DFT results

the reaction SiH4* → SiH3* + H* on Ru/Si-terminated CsCl-type RuSi(110) precovered with 2.1 tmm per nm², 0.97 nm² cell, tmm: trimethylenemethane; harmonic transition-state theory on optB88-vdW//rev-vdW-DF2 (remark: the same calculation in rev-vdW-DF2 missed its lab check on clean surfaces' barriers); log10 of the backward rate constant in s⁻¹ (300 °C, per site at unit coverages) 9.4; log10 of the reaction probability per collision from the gas (300 °C, if the layer doesn't block it) 0.0
cyclo[C(CH2CH3)(SiI2)CHCHCHCH]* → EtCp* + SiI2* on Co/Si-terminated CoSi2(110); harmonic transition-state theory on r2SCAN+rVV10//rev-vdW-DF2 (remark: the same calculation in rev-vdW-DF2 missed its lab check on barriers; an adsorbate has partly split); log10 of the backward rate constant in s⁻¹ (300 °C, per site at unit coverages) 3.9
reaction AlH(Cp)* → AlH* + (Cp)* on Al-terminated NiAl(100); harmonic transition-state theory on RPBE//rev-vdW-DF2 (remark: the barrier may be far too high, as the path may not begin at the reactant's lowest pose; no saddle, as the path falls straight to the products); log10 of the backward rate constant in s⁻¹ (300 °C, per site at unit coverages) 0.5
dissociation of adsorbed BH2OC(CH3)(CHC(CH3)(O)) into adsorbed BHOC(CH3)(CHC(CH3)(O)) and an adsorbed H atom on the (211) surface of Ir; harmonic transition-state theory on r2SCAN+rVV10//rev-vdW-DF2 (remark: the same calculation in rev-vdW-DF2 missed its lab check on barriers; the path may not begin at the reactant's pose; no saddle, as the path falls straight to the products); log10 of the backward rate constant in s⁻¹ (300 °C, per site at unit coverages) 5.4; log10 of the reaction probability per collision from the gas (300 °C) 0.0